DFT results

## surface reaction RuH2(PF3)4(ads) + H(ads) → RuH(PF3)4(ads) + H2(ads) on Ru(0001)
harmonic transition-state theory on rev-vdW-DF2 results
remark: this method missed its lab check on barriers; an adsorbed state has a lower form, perhaps behind a barrier; only an estimate, as no saddle converged
log10 of the forward rate constant in s⁻¹ at 200 °C, per site at unit coverages: 13.0
log10 of the forward rate constant in s⁻¹ at 300 °C, per site at unit coverages: 13.1
log10 of the forward rate constant in s⁻¹ at 400 °C, per site at unit coverages: 13.1

## bond scission of adsorbed MoOBr4 that gives MoBr4* and O* on molybdenum (321)
harmonic transition-state theory on rev-vdW-DF2 results
remark: this method missed its lab check on barriers; only an estimate, as no saddle converged; further bonds break past the saddle
log10 of the forward rate constant in s⁻¹ at 200 °C: 9.6
log10 of the forward rate constant in s⁻¹ at 300 °C: 10.1
log10 of the forward rate constant in s⁻¹ at 400 °C: 10.4
log10 of the reverse rate coefficient in s⁻¹ per surface site at 300 °C, for unit coverages of the reacting species: -4.0
log10 of the fraction of gas-phase collisions with the surface that lead to reaction at 300 °C: 0.0